Simulation summary

| Crystal | Functional | Result |
|---|---|---|
| Σ9(221) grain boundary in Ir with H in hole 1 and H in hole 2 and H in hole 3 | r²SCAN (VASP, on a learned potential's structure, mesh ang: 32) | per-defect segregation energy -0.664 eV |
| (10-11) grain boundary in Ru with S at interstitial site 2, in a 2-fold supercell | PET-MAD (a learned potential) | per-defect segregation energy 0.0414 eV; grain boundary energy 0.423 J/m²; excess free volume 0.519 angstrom |